First-principles data

We ran r2SCAN on the (110) surface of Na2Ga7Ge (P-4m2, no. 115) and found that its surface energy is 0.61 J/m2.

We ran r2SCAN on the (120) surface of ordered Mg0.5Cd0.25Zn0.25S (Pmn21, no. 31) and found that its surface energy is 0.54 J/m2.

When the (321) surface of tetragonal thallium indium ditelluride (I4/mcm, no. 140) is calculated with r2SCAN+rVV10, the surface energy is 0.38 J/m2.

We ran r2SCAN on the (12-32) surface of Zr6Ti12O (R-3m, no. 166) and found that its surface energy is 2.02 J/m2.

We ran r2SCAN+rVV10 on the (11-21) surface of In3Sn10Bi3 (P-62m, no. 189) (remark: perhaps lowered by a distortion) and found that its surface energy is 0.43 J/m2.

When the (01-15) surface of CdSn2As2 (R-3m, no. 166) is calculated with r2SCAN+rVV10, the surface energy is 0.56 J/m2.

We ran r2SCAN on the (041) surface of Ca2Zn2Si3 (Cmcm) and found that its surface energy is 0.83 J/m2.

When the (21-31) surface of Lu3AlO6 (R-3, no. 148) is calculated with r2SCAN, the surface energy is 1.45 J/m2.